Computed values

With PET-OMat-S (machine-learned potential), we obtain for Ru<sub>2</sub>Ni<sub>2</sub>CuAl<sub>5</sub> (P2/m, #10) (+2.4% [001] uniaxial strain) an energy relative to the unstrained cell of 3.904 meV/atom and a uniaxial stress, positive in tension of 4.017 GPa.
With DFT (PBE), we obtain for BaZrFe4P4 (C2/m) (+1.6% biaxial strain in the (100) plane) (remark: doubtful) an energy relative to the unstrained cell of 6.091 meV/atom.
Calculations on TiVCo<sub>2</sub> (Pmm2, #25) (+1.2% (001) biaxial strain) with PET-OMAD-S (machine-learned potential) yield an energy relative to the unstrained cell of 3.379 meV/atom and a mean in-plane stress, positive in tension of 3.620 GPa.
With MACE-MPA-0 (machine-learned potential), we obtain for Sr2ZrRuO6 (I4/m) (+1% uniaxial strain along [001]) an energy relative to the unstrained cell of 0.939 meV/atom and a uniaxial stress, positive in tension of 2.218 GPa.
Calculations on ThGeO<sub>4</sub> (I4<sub>1</sub>/amd, #141) (-3% [100] uniaxial strain, lateral dimensions fixed) with r²SCAN+rVV10 yield an energy relative to the unstrained cell of 13.41 meV/atom and a uniaxial stress, positive in tension of -10.44 GPa.
With PET-OMAD-S (machine-learned potential), we obtain for PdNi<sub>3</sub>Sn<sub>2</sub>Si<sub>2</sub> (Pm, #6) ((001) in-plane biaxial strain of -1.5%, no out-of-plane cell relaxation) an energy relative to the unstrained cell of 6.800 meV/atom and a mean in-plane stress, positive in tension of -5.039 GPa.
With PET-OMat-S (machine-learned potential), we obtain for Co<sub>2</sub>Pt<sub>3</sub>Ni (C2/m, #12) (-1% (001) biaxial strain) an energy relative to the unstrained cell of 2.645 meV/atom and a mean in-plane stress, positive in tension of -3.180 GPa.
With PET-OMAD-S (machine-learned potential), we obtain for a 2D sheet of GeSb<sub>2</sub>Te<sub>4</sub> (uniaxial strain ε<sub>yy</sub> = -1%, y in-plane and ⊥ shortest lattice vector) an energy relative to the unstrained cell of 0.332 meV/atom and a uniaxial stress, positive in tension of -0.496 N/m.
With PET-OMat-S (machine-learned potential), we obtain for Ti<sub>2</sub>Ga (P6<sub>3</sub>/mmc, #194) (-1% [11-20] uniaxial strain) an energy relative to the unstrained cell of 0.797 meV/atom and a uniaxial stress, positive in tension of -1.533 GPa.
Calculations on BaZn2As2 (Pnma) (+1.5% uniaxial strain along [100]) with DFT (LDA) yield an energy relative to the unstrained cell of 0.635 meV/atom and a uniaxial stress, positive in tension of 0.806 GPa.
Calculations on CoPt<sub>2</sub>NiGe<sub>4</sub> (Pm, #6) (-1.6% [100] uniaxial strain) with PET-OMat-S (machine-learned potential) yield an energy relative to the unstrained cell of 1.518 meV/atom and a uniaxial stress, positive in tension of -2.049 GPa.
Calculations on Sn<sub>6</sub>C<sub>5</sub> (C2/m, #12) (under +4.5% shear between [010] and [001]) with PET-OMat-S (machine-learned potential) yield an energy relative to the unstrained cell of 6.407 meV/atom and a shear stress of 2.906 GPa.
Calculations on CuAl2-type AgIn<sub>2</sub> (+3.6% (100) biaxial strain) with DFT (PBEsol) (remark: doubtful) yield an energy relative to the unstrained cell of 14.62 meV/atom.
With SevenNet-0 (machine-learned potential), we obtain for kesterite Cu<sub>2</sub>ZnSnSe<sub>4</sub> (I-4, #82) (+2% (100) biaxial strain) an energy relative to the unstrained cell of 2.675 meV/atom and a mean in-plane stress, positive in tension of 0.891 GPa.
With MACE-MPA-0 (machine-learned potential), we obtain for Ag<sub>3</sub>Cu<sub>3</sub>Sn<sub>2</sub> (Pm, #6) ((100) in-plane biaxial strain of +2%, no out-of-plane cell relaxation) an energy relative to the unstrained cell of 7.238 meV/atom and a mean in-plane stress, positive in tension of 3.204 GPa.
With revPBE+D3(BJ), we obtain for LiBSe<sub>2</sub> (P3m1, #156) (+1.5% (0001) biaxial strain) an energy relative to the unstrained cell of 3.588 meV/atom and a mean in-plane stress, positive in tension of 2.175 GPa.
With r²SCAN+D4, we obtain for InGaN2 (P-4m2) (+0.5% biaxial strain in the (001) plane) an energy relative to the unstrained cell of 0.403 meV/atom and a mean in-plane stress, positive in tension of 0.967 GPa.
With PET-OMat-S (machine-learned potential), we obtain for Ga<sub>2</sub>AlInSb<sub>4</sub> (Pmm2, #25) (+4.5% [010] uniaxial strain) an energy relative to the unstrained cell of 11.70 meV/atom and a uniaxial stress, positive in tension of 2.564 GPa.
With DFT (r2SCAN), we obtain for ScIn<sub>2</sub>YN<sub>4</sub> (P3m1, #156) (-1.5% (11-20) biaxial strain) an energy relative to the unstrained cell of 3.424 meV/atom and a mean in-plane stress, positive in tension of -2.058 GPa.
Calculations on L11 PtCu ((0001) in-plane biaxial strain of +1%, no out-of-plane cell relaxation) with PET-OMAD-S (machine-learned potential) yield an energy relative to the unstrained cell of 4.000 meV/atom and a mean in-plane stress, positive in tension of 4.628 GPa.
Calculations on In<sub>3</sub>Al<sub>4</sub>P<sub>3</sub>As<sub>4</sub> (R3m, #160) (-0.8% [0001] uniaxial strain) with DFT (r2SCAN) yield an energy relative to the unstrained cell of 0.617 meV/atom and a uniaxial stress, positive in tension of -1.026 GPa.
With DFT (PBEsol), we obtain for Fe<sub>5</sub>B<sub>2</sub>P (I4/mcm, #140) (+3% (001) biaxial strain) (remark: doubtful) an energy relative to the unstrained cell of 14.49 meV/atom.
Calculations on KSrZrNbO<sub>6</sub> (P4/nmm, #129) ((001) in-plane biaxial strain of +2.25%, no out-of-plane cell relaxation) with PET-MAD-S 1.6 (machine-learned potential) yield an energy relative to the unstrained cell of 16.82 meV/atom and a mean in-plane stress, positive in tension of 8.372 GPa.
With rev-vdW-DF2, we obtain for gamma-GeTe (Pnma, #62) (under +2.25% shear between [001] and [010]) an energy relative to the unstrained cell of 2.259 meV/atom and a shear stress of 1.227 GPa.
Calculations on 27R-SiC (-1.5% [1-100] uniaxial strain) with PET-OMAD-S (machine-learned potential) yield an energy relative to the unstrained cell of 3.306 meV/atom and a uniaxial stress, positive in tension of -6.742 GPa.
With GFN1-xTB (tight binding), we obtain for InGa<sub>3</sub>N<sub>4</sub> (Cm, #8) (-0.5% (100) biaxial strain) an energy relative to the unstrained cell of 0.395 meV/atom and a mean in-plane stress, positive in tension of -0.932 GPa.
With vdW-DF-cx, we obtain for AuCuSn<sub>8</sub> (C222, #21) (-1.6% [010] uniaxial strain) an energy relative to the unstrained cell of 1.006 meV/atom and a uniaxial stress, positive in tension of -0.818 GPa.
With PBE+D3, we obtain for Sb<sub>2</sub>S<sub>3</sub> (R-3m, #166) (-1.5% (0001) biaxial strain) (remark: doubtful: it includes the strain energy of another functional's geometry) an energy relative to the unstrained cell of 9.006 meV/atom.
Calculations on InAlN<sub>2</sub> (P3m1, #156) (+2% [0001] uniaxial strain, lateral dimensions fixed) with WC yield an energy relative to the unstrained cell of 4.989 meV/atom and a uniaxial stress, positive in tension of 6.447 GPa.
With GFN1-xTB (tight binding), we obtain for WMoS<sub>3</sub>Se (P3m1, #156) (under +2.25% shear between [1-100] and [11-20]) an energy relative to the unstrained cell of 1.909 meV/atom and a shear stress of 1.531 GPa.
With DFT (PBEsol), we obtain for CsSnI<sub>2</sub>Br perovskite (P4/mmm, #123) (-1% [100] uniaxial strain) (remark: doubtful) an energy relative to the unstrained cell of 0.713 meV/atom.
Calculations on Zn<sub>2</sub>STe (P3m1, #156) (-0.75% (11-20) biaxial strain) with DFT (LDA) yield an energy relative to the unstrained cell of 0.995 meV/atom and a mean in-plane stress, positive in tension of -0.925 GPa.